First-principles data

hexagonal HfVS2Te2 [P-6m2], fixed HfMoS2Te2 cell
functional: rVV10
magnetization M: 0.1 μB per atom

Fe3Si [Fm-3m], -2.4% uniaxial strain along [001]
functional: HSE
magnetization M: 2.1 μB per atom
experiment: unstrained Fe3Si (D0_3 (AlFe3 type), Fm-3m): saturation moment per atom 1.21 μB (6.5 K)